{"compound": "Co substituting for Al at the Σ11 (113)[1-10] symmetric tilt grain boundary in L12 Al3Sc", "system": "0.9 solute atoms per nm²", "method": "r²SCAN", "remark": "the solute's site lies off the boundary plane; the functionals differ on the solute's moment", "magnetic moment of the Co solute [μ_B]": 1.53}
{"compound": "Co-on-Ru substitutional defect at a CsCl-type RuAl Σ5 (210)[001] symmetric tilt CSL boundary", "system": "2.51 solute atoms per nm²", "method": "LDA", "magnetic moment of the Co solute [μ_B]": 1.24}